Calculated properties

| formula | space group | case | theory | remark | result |
|---|---|---|---|---|---|
| Sr-Zn-Ga compound SrZnGa2 | Cmcm | (010) face, 10.6 Å film | HSE | - | theoretical E_gap 0.0 eV |
| Nb2Se | C2/m | (100) surface, 20.8 Å film | r2SCAN+SOC | - | electronic DOS in a window of about ±0.2 eV centered on the Fermi energy 0.528 states/eV per atom |
| Fe-Pt-Ni compound Fe2Pt4Ni3 | C2/m | (110) face, 10.2 Å film | r²SCAN | - | total magnetic moment per atom 1.2 μ_B/atom |
| Zr-Ir-Co-Zn compound ZrIrCoZn | F-43m | (110) face, 10.8 Å film | r²SCAN | - | γ_surf 2.1 J/m2 |
| BaIr2In5 | Immm | (100) surface, 4.3 Å film | r²SCAN | - | vacuum work function 3.2 eV |
| 3R-copper indium oxide | - | Pd_Cu center, 1 in 7 | GGA-PBEsol | doubtful: the moment doesn't fit the electron count, so bands are partly filled on this k-mesh | total magnetic moment per cell 0.778 μB; largest single-site spin moment (m_max) 0.338 μB |
| Pt2NiSi4 (platinum nickel silicide) | R-3m | (10-11) face, 9.7 Å film | HSE12s | - | vacuum work function 4.9 eV |
| TiNi3Si8 (titanium nickel silicide) | C2/m | Sb_Si center (site 2 of 4), 1 in 24 | GGA-PBEsol | - | electronic DOS in a window of about ±0.4 eV centered on the Fermi energy 0.422 states/eV per atom |
| La3B4 (lanthanum boride) | Immm | neutral V_B center (site 1 of 2), 35-atom cell | GGA-PBEsol | - | electronic DOS in a window of about ±0.4 eV centered on the Fermi energy 0.695 states/eV per atom |
| TiRh4Zn2Ge (titanium rhodium zinc germanide) | P4/mmm | - | N12 | - | electronic DOS in a window of about ±0.4 eV centered on the Fermi energy 0.359 states/eV per atom |
| Y6FeSb2 (yttrium iron antimonide) | P-62m | Pb_Sb center, 1 in 6 | GGA-PBEsol | - | electronic DOS in a window of about ±0.4 eV centered on the Fermi energy 1.060 states/eV per atom; spin polarisation near the Fermi level 4.83 %; total magnetic moment per cell 0.733 μB; largest single-site spin moment (m_max) 1.264 μB |
| TlGeVCl6 | P312 | neutral O_i center, 27-atom cell | HSE | doubtful | theoretical widest band gap in the vicinity of the Fermi level 0.877 eV |
| Hg-Sn-Bi compound HgSnBi2 | R-3m | (11-20) face, 6.6 Å film | optB86b-vdW | doubtful | electronic DOS in a window of about ±0.2 eV centered on the Fermi energy 0.496 states/eV per atom |
| MgHg2SSe2 | Cmc21 | - | HSE | - | volume 27 Å^3/atom |
| YbCu4Cd | F-43m | neutral Cu-on-Cd antisite, 24-atom cell, from the pure elements | PET-OMat-S (machine-learned potential) | - | energy of formation 0.5 eV |
| Co2PdNi | P-6m2 | - | HSE | - | electronic DOS in a window of about ±0.2 eV centered on the Fermi energy 0.351 states/eV per atom; spin polarisation near the Fermi level -36.46 %; largest single-site spin moment (m_max) 2.159 μB |